Simulation summary

Compound	System	Method	Remark	Stable defect charge at E_F − E_V = 0, with E_V that of GaN [e]	Stable charge state for the Fermi level at the GaN conduction band minimum [e]
near-interface N vacancy in SiO₂/GaN(1-100)	d_int = 0.5 Å in GaN (interface #1), 1NN shell: 3 Ga, 1 Si	r²SCAN	one site in one model; shallow levels aren't counted; the defect moves or rebonds away from this site; includes a wider rearrangement of the stack; the carrier is trapped on other atoms nearby	3	0.00
substitutional C on the N site near the interface of Si₃N₄ on the polar faces of GaN	in the GaN, 3.9 Å away from interface 1 with Si₃N₄, gallium face (0001)	r²SCAN	one site in one model; shallow levels aren't counted	0.00	-1